[PBEsol] tetragonal BaIn4 in I4/mmm, (100) face, film 9.9 angstroms in thickness: near-Fermi-level density of states (DOS, window half-width ≈ 0.2 eV) = 0.499 states/eV per atom
[PET-MAD-S 1.6 (machine-learned potential)] rhombohedral Y2PtPdBi2 in R3m: K_0 = 91 GPa
[LDA] trigonal Al3PAs2 in P3m1: cell parameter a = 3.943 angstrom, c lattice constant = 19.32 angstrom
[r2SCAN+rVV10] W2V2S5Te3 in Cm: near-Fermi-level density of states (DOS, window half-width ≈ 0.4 eV) = 0.419 states/eV per atom